Computed values

crystal, case, method, remark, eigenstrain along the c axis [%], in-plane lattice strain (⊥ c) on relaxing the cell [%], dopant-induced linear strain normalized to dopant density [Å^3], computed ΔE_g from dopant-induced strain only [eV]
"Zn-site-doped InGaZnO4 (R3m, B/(B + Zn) = 6.25 at.%, N_B = 7.7×10²⁰ cm⁻³)", "layered host with Ga and Zn in separate planes, neutral periodic dopants, undoped r2SCAN lattice kept, Wyckoff site symmetry m", r2SCAN, "not checked against measurements; another form is close in energy, and other methods may prefer it", -0.496, -0.105, -3.07, 0.034